Computed values

| formula | case | functional | remark | result |
|---|---|---|---|---|
| bare NiSi(010), in the setting Pnma, whose b is the shortest axis | C atom (bonded to 2 H, C and Ga, and to Ni of the surface) of intact adsorbed GaEt3, coverage 0.89 per nm² | r²SCAN ΔSCF on r²SCAN+rVV10 geometries | not checked against measurements; the thin slab distorts; the surface is metastable, as it has a lower form; partly dissociated, with a bond stretched by over 18%; at best metastable, as a reacted form is lower | core-level C 1s binding-energy shift (relative to C bonded to 2 H, C and Ga in gaseous GaEt3, after adding the adsorbate-free surface's work function) -1.32 eV; initial-state part of the C 1s shift (relative to C bonded to 2 H, C and Ga in gaseous GaEt3, after adding the adsorbate-free surface's work function) 1.22 eV; final-state (screening) part of the C 1s shift (relative to C bonded to 2 H, C and Ga in gaseous GaEt3, after adding the adsorbate-free surface's work function) -2.54 eV |
| solution-phase step [Cu(NH3)(H2O)4]²⁺ + NH3 → [Cu(NH3)2(H2O)4]²⁺ (solvent: water) | - | PBE0-D3(BJ)/SMD//B3LYP-D4 with 12 explicit outer waters | the same calculation in ωB97M-V/SMD missed its lab check; the method's mean absolute error on like measurements is 2.2 log units | log10 of the binding constant at 25 °C 4.6 |
| amorphous In-Ga-Zn-O (In:Ga:Zn = 4:1:1) | O atom (bonded to 4 In; 3.09 Å from the defect) at interstitial H (charge -1; as a hydroxyl; nearest metals In at 2.6 Å, In at 2.6 Å, Zn at 2.7 Å, In at 2.8 Å and In at 2.8 Å) | r²SCAN | not checked against measurements; a learned potential made the glass; metals trap two of the electrons, and in HSE06 such forms are almost never as stable as charge +1; without the cell's charged background, about 0.2 eV higher per unit of positive charge; with the core hole its sign may differ | initial-state O 1s binding-energy shift (relative to its element's mean in the defect-free film) 0.13 eV; initial-state O 1s binding-energy shift (relative to the same atom without the defect) 0.26 eV |
| gas-phase reaction SiH2Cl2 → SiH2Cl + Cl | - | PBE0-D3(BJ) | not checked against measurements | reaction enthalpy at 298 K 451.0 kJ/mol; reaction entropy at 298 K and 1 bar 140 J/(mol K) |
| aqueous species PtCl5(H2O)⁻ | octahedral, singlet | B3LYP-D4/C-PCM with no outer waters | - | O-H bond length of the most positive H 0.977 Å; zero-point energy 83.6 kJ/mol; coordination number of Pt 6 |
| Ir(111) (clean surface) | O atom (bonded to 3 Ir of the surface) of reacted RuO4 (split into O3Ru (on Ir) and O (on Ir)), coverage 0.98 per nm² | PBEsol ΔSCF on r²SCAN+rVV10 geometries | not checked against measurements; other products may be lower | core-level O 1s binding-energy shift (relative to O bonded to Ru in gaseous RuO4, after adding the adsorbate-free surface's work function) -3.25 eV |
| amorphous Ga-Zn oxide (Ga:Zn = 5:1) | O atom (neighbours Ga at 1.82 Å (which has 5 O), Ga at 1.83 Å (5 O), Zn at 1.97 Å (4 O); 2.44 Å from the defect) at an O vacancy holding two H (charge 0; as two H on metals; the missing O was bonded to 2 Ga and 2 Zn; nearest metals Zn at 1.8 Å, Ga at 2.0 Å, Ga at 2.1 Å, Zn at 2.3 Å and Ga at 3.3 Å) | HSE06 ΔSCF on r²SCAN geometries | not checked against measurements; a learned potential made the glass | core-level O 1s binding-energy shift (relative to its element's mean in the defect-free film) -0.48 eV |
| gas-phase dissociative ionization e⁻ + 4-ClC6H4NH2 → C6H4Cl⁺ (SMILES Clc1cc[c]cc1) + NH2 + 2 e⁻ | parent molecule: 4-chloroaniline | B2GP-PLYP-D3(BJ)//ωB97X-D3(BJ) | this method's mean absolute error is over its lab check's limit | thermochemical threshold energy at 0 K 12.90 eV |